ωB97M-V/SMD//B3LYP-D4 predicts that INT1 for aqueous H2O2-mediated Hf–O cleavage in HfF3–OHf(OH)3 (HfO2 cluster model), with the O–O bond of H2O2 unbroken (3 further explicit waters, etchant at 1 mol/L, a path on which the metal first binds the new group; at this point: with the bond whole and a new group other than water on the metal) has a Hf-O Wiberg bond order (bond to the leaving group) of 0.49, an intrinsic atomic orbital charge on the central Hf of 1.86 e and an intrinsic atomic orbital charge on the leaving O of -0.82 e.